DFT results

AlMe2Cl adsorbed on TiN(111), with a full layer of NH in the places of the next N, adsorbed as the whole molecule, 1.08 per square nanometre by vdW-DF2 (remark: an idealized termination; a bond of the surface opens) → shortest bond from adsorbate Al to surface N 1.99 Å
AlCl3 at the θ-TaN(0001) surface, fully NH-terminated on the next N sites, adsorbed as the whole molecule, 1.12 per square nanometre by vdW-DF2 (remark: an idealized termination; a bond of the surface opens) → shortest bond from adsorbate Al to surface N 1.89 Å
AlMe3 adsorbed on a free monolayer of h-BN, adsorbed as the whole molecule, 0.74 per square nanometre by r2SCAN+rVV10 → shortest bond from adsorbate Al to surface N 2.47 Å, largest change in Al-C bond length on adsorption 0.014 Å
AlMe3 adsorbed on amorphous Si3N4 with 4.3 NH2 and 4.3 NH per nm², adsorbed as the whole molecule, 0.86 per square nanometre by r2SCAN+rVV10 (remark: one small patch, and a learned potential made the glass; the surface is metastable, as it has a lower form) → shortest bond from adsorbate Al to surface N 2.04 Å, largest change in Al-C bond length on adsorption 0.038 Å
AlCl3 adsorbed on AlN(10-10) carrying a single NH2 on every top-layer Al and a single H on every top-layer N, adsorbed as the whole molecule, 1.08 per square nanometre by r2SCAN+rVV10 → shortest bond from adsorbate Al to surface N 1.96 Å, shortest hydrogen bond (N-H···Cl, from the surface's H to the acceptor) 2.32 Å, largest change in Al-Cl bond length on adsorption 0.254 Å